Computed values

Task: estimate the optB88-vdW result for AuAgCd2 (Pmm2) (remark: doubtful: it includes the strain energy of another functional's geometry).
Answer: enthalpy of formation -0.10 eV/atom

Q: What does PBE give for AlCdInO4 (R3m)?
A: The enthalpy of formation is -1.85 eV/atom.